DFT results

gas-phase dissociation InMe(CF3)⁺ → In(CF3) + CH3⁺ by ωB97M-V//ωB97X-D3(BJ) (remark: not checked against measurements) -> 0 K dissociation energy 3.92 eV
dissociation of SnHF⁻ into SnF⁻ and H in the gas phase by ωB97M-V//ωB97X-D3(BJ) (remark: not checked against measurements) -> 0 K dissociation energy 2.62 eV